| formula | symmetry | case | functional | remark | result |
|---|---|---|---|---|---|
| triclinic gadolinium pyrosilicate | - | - | r²SCAN | the magnetic order is undecided | site magnetic moment (max.) 6.88 Bohr magnetons; magnetization 0.00 T; energy of the lowest non-ferromagnetic order relative to the ferromagnetic state -1 meV per magnetic atom |
| (10-17)-oriented rhombohedral Ti3Cr2Tc2 surface | R-3m | - | r²SCAN | - | vacuum work function 4.5 eV |
| LiCa7Fe8Te8O48 | P1 | - | r2SCAN+U | - | theoretical hydrostatic band-gap deformation potential (∂E_g/∂ ln V) 0.63 eV; pressure coefficient of the energy gap (dE_g/dp) -7.3 meV per GPa; relative increase in magnetic moments upon 1% volume expansion 0.15 % |
| orthorhombic BaNb2WO6 | Amm2 | NM calculation | r²SCAN | - | volumetric mass density 6.88 g/cm3; cohesive energy 6.71 eV/atom |
| cubic SrAgAs | F-43m | - | PBEsol | - | magnetic moment 0.0 μB per atom |
| orthorhombic MgV10Cu7 | Amm2 | - | r²SCAN | - | volume 13 Å3/atom |
| trigonal LiNb8O11 | P-3m1 | - | r²SCAN | - | magnetic moment 0.0 μB per atom |
| tetragonal Ru2Al2Ge | I4/mmm | - | r²SCAN | - | G 72 GPa; elastic modulus 192 GPa |
| rhombohedral Li3InV2O8 | R3 | - | r²SCAN | - | energy above the lowest-energy combination of other phases 50 meV atom⁻¹ |
| trigonal NaTh2S3 | P-3m1 | - | r²SCAN | - | volumetric mass density 6.80 g/cm3; energy above the lowest-energy combination of other phases 42 meV atom⁻¹; cohesive energy 5.59 eV/atom; density of states at the Fermi energy 0.55 per eV per atom |
| cubic Pd3Be16Zn5 | P-43m | hydrogen interstitial | r²SCAN | - | H–host binding energy for a single guest atom -1.28 eV; V(host + one H atom) − V(host) 4.8 Å³ |
| rhombohedral zinc hexafluorosilicate | R-3 | - | r2SCAN+rVV10 | - | volume 11 Å3/atom |
| hexagonal Fe6Co6Si5Te3 | P-6 | - | r²SCAN | - | volume 15 Å3/atom |
| Nb5S2 | I4/mmm | (001) surface | r2SCAN+D4 | - | surface energy 0.3 J m⁻² |
| triclinic Ta2Mo16H3Te24 | P-1 | - | r²SCAN | - | bulk modulus B 37 GPa |
| tetragonal NaLi10Ca4NbSi4S20 | I-42m | - | r2SCAN+rVV10 | - | G 19 GPa; elastic modulus 49 GPa |